Simulation summary

Crystal	Case	Theory	Remark	Log10 of the forward rate constant in s⁻¹ (200 °C)	Log10 of the forward rate constant in s⁻¹ (300 °C)	Log10 of the forward rate constant in s⁻¹ (400 °C)	Log10 of the reaction probability per collision from the gas (300 °C)
reaction Ru(dmbd)(CO)3* → Ru(CO)3* + dmbd* on Ru(10-11)	dmbd: 2,3-dimethylbutadiene	harmonic transition-state theory on optB88-vdW//rev-vdW-DF2	the same calculation in rev-vdW-DF2 missed its lab check on barriers; it probably has a faster way to split; only an estimate, as no saddle converged	9.1	10.1	10.8	0.0